r²SCAN gives an O atom (bonded to 1 In, 1 Ga and 1 Zn; 3.11 Å from the defect) at an O vacancy with one H 2.4 Å away (charge -1; as H on metal; the missing O was bonded to 2 In, 1 Ga and 1 Zn; the metals nearest to the vacant site are In at 1.7 Å, Ga at 1.9 Å, Zn at 2.3 Å, In at 2.6 Å and Zn at 3.4 Å) in amorphous 1:3:6 indium-gallium-zinc oxide (remark: such values missed their lab check; a learned potential made the glass; it may ionize in a larger cell; metals trap two of the electrons, and in HSE06 such forms are almost never as stable as charge +1) a quadrupole coupling C_Q of ¹⁷O of 4.93 MHz and a field-gradient asymmetry η of 0.44.

HSE06 (relaxed in HSE06) predicts that a single H₂O (molecular or dissociated into 2 OH) in a-GaZnO (Ga:Zn = 1:2) (at a site beside a void where it rests at charge 0 as two hydroxyls, with O bonded to Ga at 1.92 Å, Zn at 2.00 Å, Zn at 2.19 Å, and O bonded to Ga at 1.86 Å, Zn at 1.95 Å, Fermi level at the conduction band minimum, against water vapour) (remark: a learned potential made the glass; not checked against measurements, and a related check on crystals missed; without dispersion; one site in one model) has a formation energy (charge 0) of -1.09 eV.

RPBE on rescaled r2SCAN geometries gives a single S atom inserted into amorphous Ru50Ta50 (in one cell, at the highest saddle of the easiest endless path, with nearby atoms Ru 2.15, Ru 2.21, Ta 2.37, Ru 2.38, Ta 2.52, Ta 2.55, Ta 2.71 Å away, without zero-point energy) (remark: not checked against measurements; the chain of hops may not join up in DFT; for H in metallic glasses such barriers are mostly above the measured ones; a learned potential made the glass) an activation energy of permeation (per atom, from triplet S2 gas) of 0.55 eV and an activation energy of diffusion of 2.12 eV.

r²SCAN predicts that an O atom (of a hydroxyl; neighbours Ga at 1.89 Å (which has 5 O), Zn at 1.95 Å (4 O); H at 0.985 Å; 0.99 Å from the defect) at interstitial H (charge -1; as a hydroxyl; nearest metals Zn at 2.4 Å, Zn at 2.5 Å, Ga at 2.5 Å, In at 2.8 Å and Ga at 3.0 Å) in amorphous 2:1:3 indium-gallium-zinc oxide (remark: such values missed their lab check; a learned potential made the glass; metals trap two of the electrons, and in HSE06 such forms are almost never as stable as charge +1; includes a lasting rearrangement of the glass) has a quadrupole coupling C_Q of ¹⁷O of 5.91 MHz and a field-gradient asymmetry η of 0.77.